| compound | method | remark | enthalpy of activation at 298 K (singlet pathway, from separated reactants) [kJ mol⁻¹] |
|---|---|---|---|
| the gas-phase addition Nb((CH3)3CN)(N(CH3)2)3 + N2H4 → Nb((CH3)3CNH)(N(CH3)2)3(NH2NH) | r²SCAN-D4//ωB97X-D3(BJ) | not checked against measurements | 52.8 |